First-principles data

formula	theory	remark	dissociation energy at 0 K [eV]
gas-phase dissociation Ta(NtBu)(NH2)2⁺ → Ta(NH2)2 + NtBu⁺ (rearranged)	ωB97M-V//ωB97X-D3(BJ)	not checked against measurements	5.54
the gas-phase dissociation ReO3⁺ → ReO2 + O⁺	ωB97M-V//ωB97X-D3(BJ)	not checked against measurements	9.41
the gas-phase dissociation TiFCl⁺ → TiCl + F⁺	ωB97M-V//ωB97X-D3(BJ)	not checked against measurements	15.84
the gas-phase dissociation GaMe2(OAc)⁻ (rearranged) → GaMe(OAc) + CH3⁻	ωB97M-V//ωB97X-D3(BJ)	not checked against measurements; the ion is at best metastable	3.09